DFT results

When the interface between bcc Mo(110) and fcc Cu(111) containing 45.2 oxygen atoms per square nanometer (bottom-up sequence, lattice matching 11:14 (surface cells), largest strain 1.7%, in-plane rotation of close-packed rows 4° per successive crystal) is calculated with r2SCAN + Landauer transport (remark: this method missed its lab check on sharp joins of pure metals; an idealized interface; a lower structure may exist), the specific resistance is 26.1 fΩ m², the mean electron reflection probability (incident from the lower Mo) is 96.8 %, the mean electron reflection probability (incident from the upper Cu) is 96.7 % and the Landauer conductance per area is 0.03702 ×10¹⁵ S/m². When the bcc Mo(110) / 7.1 Si atoms per nm² / bcc Mo(110) junction (listed from the bottom up, close-packed rows parallel) is calculated with r2SCAN + Landauer transport (remark: this method missed its lab check on sharp joins of pure metals; an idealized interface; a lower structure may exist), the specific resistance is 1.20 fΩ m², the mean electron reflection probability is 58.1 % and the Landauer conductance per area is 0.4853 ×10¹⁵ S/m². When the Σ7 (111) twist grain boundary in fcc Cu is calculated with r2SCAN + Landauer transport (remark: this method missed its lab check), the specific resistance is 0.103 fΩ m², the mean electron reflection probability is 10.3 % and the Landauer conductance per area is 1.001 ×10¹⁵ S/m². We ran PBEsol + Landauer transport on the Σ39 (111) twist grain boundary in fcc Ir (remark: the same calculation in r2SCAN missed its lab check) and found that its specific resistance is 0.412 fΩ m², its mean electron reflection probability is 44.1 % and its Landauer conductance per area is 1.070 ×10¹⁵ S/m². When the (301)[010] symmetric tilt grain boundary in θ-CuAl2 is calculated with LAK + Landauer transport (remark: the same calculation in r2SCAN missed its lab check on pure metals' clean boundaries; may include another fault beside the boundary), the specific resistance is 1.00 fΩ m², the mean electron reflection probability is 48.1 % and the Landauer conductance per area is 0.4794 ×10¹⁵ S/m². When the rock-salt TiN(001) / CsCl-type RuAl(110) junction (bottom-up sequence, lattice matching 4:3 (surface cells), largest strain 2.9%, in-plane rotation of close-packed rows 11° per successive crystal) is calculated with r2SCAN + Landauer transport (remark: this method missed its lab check on sharp joins of pure metals; an idealized interface; it has moments that may be an artifact), the specific resistance is 2.11 fΩ m², the mean electron reflection probability (incident from the lower TiN) is 69.7 %, the mean electron reflection probability (incident from the upper RuAl) is 74.7 % and the Landauer conductance per area is 0.3416 ×10¹⁵ S/m². We ran PBEsol + Landauer transport on the planar defect with a translation vector near [0.67 -0.67 0.5] derived from the (1 1 0) anti-phase boundary of shift 1/2[1 -1 1] in IrAl with the CsCl structure (remark: the same calculation in r2SCAN missed its lab check on pure metals' clean boundaries; it slid to another displacement vector as it relaxed) and found that its specific resistance is 6.98 fΩ m², its mean electron reflection probability is 69.4 % and its Landauer conductance per area is 0.09940 ×10¹⁵ S/m². We ran LAK + Landauer transport on the 30° asymmetrical (-1 -5 7)//(1 -7 5) grain boundary in TiSi2 (C54) (in the a<b<c setting) (remark: the same calculation in r2SCAN missed its lab check on pure metals' clean boundaries) and found that its specific resistance is 2.01 fΩ m², its mean electron reflection probability (incident from the (-1 -5 7) grain) is 55.1 %, its mean electron reflection probability (incident from the (1 -7 5) grain) is 55.4 % and its Landauer conductance per area is 0.2744 ×10¹⁵ S/m².